First-principles data

When gaseous Re(O)Me (name: methyloxorhenium) is calculated with binary-encounter-Bethe (BEB) theory on Hartree-Fock orbitals with an ωB97M-V threshold (remark: not checked against measurements; Hartree-Fock's electronic state may differ from DFT's), the total cross section for ionization by electron impact at 10 eV is 0.198 Å², the total cross section for ionization by electron impact at 12 eV is 0.642 Å², the total cross section for ionization by electron impact at 15 eV is 1.55 Å², the total cross section for ionization by electron impact at 20 eV is 3.62 Å², the total cross section for ionization by electron impact at 30 eV is 6.47 Å² and the total cross section for ionization by electron impact at 50 eV is 8.75 Å².

We ran binary-encounter-Bethe (BEB) theory on Hartree-Fock orbitals with an ωB97M-V threshold on gaseous PO (name: phosphorus monoxide) (remark: not checked against measurements) and found that its total cross section for ionization by electron impact at 10 eV is 0.176 Å², its total cross section for ionization by electron impact at 12 eV is 0.389 Å², its total cross section for ionization by electron impact at 15 eV is 0.739 Å², its total cross section for ionization by electron impact at 20 eV is 1.68 Å², its total cross section for ionization by electron impact at 30 eV is 3.09 Å² and its total cross section for ionization by electron impact at 50 eV is 4.23 Å².

We ran binary-encounter-Bethe (BEB) theory on Hartree-Fock orbitals with an ωB97M-V threshold on gaseous SeH(SiH3) (name: hydrido(silyl)selenium) (remark: not checked against measurements) and found that its total cross section for ionization by electron impact at 10 eV is 0.145 Å², its total cross section for ionization by electron impact at 12 eV is 0.650 Å², its total cross section for ionization by electron impact at 15 eV is 1.94 Å², its total cross section for ionization by electron impact at 20 eV is 4.29 Å², its total cross section for ionization by electron impact at 30 eV is 7.18 Å² and its total cross section for ionization by electron impact at 50 eV is 8.93 Å².

When gaseous ZrCl2(NH2)2 (name: diamidodichlorozirconium) is calculated with binary-encounter-Bethe (BEB) theory on Hartree-Fock orbitals with an ωB97M-V threshold (remark: not checked against measurements; Hartree-Fock's electronic state may differ from DFT's), the total cross section for ionization by electron impact at 10 eV is 0.00809 Å², the total cross section for ionization by electron impact at 12 eV is 0.302 Å², the total cross section for ionization by electron impact at 15 eV is 1.96 Å², the total cross section for ionization by electron impact at 20 eV is 5.54 Å², the total cross section for ionization by electron impact at 30 eV is 10.3 Å² and the total cross section for ionization by electron impact at 50 eV is 14.1 Å².

We ran binary-encounter-Bethe (BEB) theory on Hartree-Fock orbitals with an ωB97M-V threshold on gaseous RhMeF (name: fluoro(methyl)rhodium) (remark: not checked against measurements; Hartree-Fock's electronic state may differ from DFT's) and found that its total cross section for ionization by electron impact at 10 eV is 0.0553 Å², its total cross section for ionization by electron impact at 12 eV is 0.232 Å², its total cross section for ionization by electron impact at 15 eV is 1.00 Å², its total cross section for ionization by electron impact at 20 eV is 2.93 Å², its total cross section for ionization by electron impact at 30 eV is 5.75 Å² and its total cross section for ionization by electron impact at 50 eV is 8.27 Å².

When gaseous GeBr2I2 (name: dibromodiiodogermane) is calculated with binary-encounter-Bethe (BEB) theory on Hartree-Fock orbitals with an ωB97M-V threshold (remark: not checked against measurements), the total cross section for ionization by electron impact at 10 eV is 0.0466 Å², the total cross section for ionization by electron impact at 12 eV is 1.14 Å², the total cross section for ionization by electron impact at 15 eV is 4.74 Å², the total cross section for ionization by electron impact at 20 eV is 10.2 Å², the total cross section for ionization by electron impact at 30 eV is 16.4 Å² and the total cross section for ionization by electron impact at 50 eV is 20.2 Å².

When gaseous CClBr2 (name: dibromochloromethyl radical) is calculated with binary-encounter-Bethe (BEB) theory on Hartree-Fock orbitals with an ωB97M-V threshold (remark: not checked against measurements), the total cross section for ionization by electron impact at 10 eV is 0.194 Å², the total cross section for ionization by electron impact at 12 eV is 0.490 Å², the total cross section for ionization by electron impact at 15 eV is 2.11 Å², the total cross section for ionization by electron impact at 20 eV is 5.06 Å², the total cross section for ionization by electron impact at 30 eV is 8.94 Å² and the total cross section for ionization by electron impact at 50 eV is 11.9 Å².

We ran binary-encounter-Bethe (BEB) theory on Hartree-Fock orbitals with an ωB97M-V threshold on gaseous SnCl(NH2)3 (name: triamidochlorotin) (remark: not checked against measurements) and found that its total cross section for ionization by electron impact at 10 eV is 0.00297 Å², its total cross section for ionization by electron impact at 12 eV is 0.547 Å², its total cross section for ionization by electron impact at 15 eV is 2.05 Å², its total cross section for ionization by electron impact at 20 eV is 5.14 Å², its total cross section for ionization by electron impact at 30 eV is 9.59 Å² and its total cross section for ionization by electron impact at 50 eV is 13.3 Å².

When gaseous TeCl (name: tellurium monochloride) is calculated with binary-encounter-Bethe (BEB) theory on Hartree-Fock orbitals with an ωB97M-V threshold (remark: not checked against measurements), the total cross section for ionization by electron impact at 10 eV is 0.284 Å², the total cross section for ionization by electron impact at 12 eV is 0.959 Å², the total cross section for ionization by electron impact at 15 eV is 2.24 Å², the total cross section for ionization by electron impact at 20 eV is 4.33 Å², the total cross section for ionization by electron impact at 30 eV is 6.75 Å² and the total cross section for ionization by electron impact at 50 eV is 8.22 Å².

When gaseous [CuBr]2 (name: copper monobromide dimer) is calculated with binary-encounter-Bethe (BEB) theory on Hartree-Fock orbitals with an ωB97M-V threshold (remark: not checked against measurements; Hartree-Fock's electronic state may differ from DFT's), the total cross section for ionization by electron impact at 10 eV is 0.0753 Å², the total cross section for ionization by electron impact at 12 eV is 0.670 Å², the total cross section for ionization by electron impact at 15 eV is 2.28 Å², the total cross section for ionization by electron impact at 20 eV is 5.02 Å², the total cross section for ionization by electron impact at 30 eV is 8.54 Å² and the total cross section for ionization by electron impact at 50 eV is 11.7 Å².

When gaseous CF3CH2I (name: 1,1,1-trifluoro-2-iodoethane) is calculated with binary-encounter-Bethe (BEB) theory on Hartree-Fock orbitals with an ωB97M-V threshold (remark: not checked against measurements), the total cross section for ionization by electron impact at 10 eV is 0.0618 Å², the total cross section for ionization by electron impact at 12 eV is 0.890 Å², the total cross section for ionization by electron impact at 15 eV is 2.08 Å², the total cross section for ionization by electron impact at 20 eV is 3.96 Å², the total cross section for ionization by electron impact at 30 eV is 7.19 Å² and the total cross section for ionization by electron impact at 50 eV is 10.2 Å².

We ran binary-encounter-Bethe (BEB) theory on Hartree-Fock orbitals with an ωB97M-V threshold on gaseous Si(allyl)(OMe)3 (name: (allyl)trimethoxysilane) (remark: not checked against measurements) and found that its total cross section for ionization by electron impact at 10 eV is 0.158 Å², its total cross section for ionization by electron impact at 12 eV is 0.512 Å², its total cross section for ionization by electron impact at 15 eV is 2.00 Å², its total cross section for ionization by electron impact at 20 eV is 6.11 Å², its total cross section for ionization by electron impact at 30 eV is 13.3 Å² and its total cross section for ionization by electron impact at 50 eV is 19.9 Å².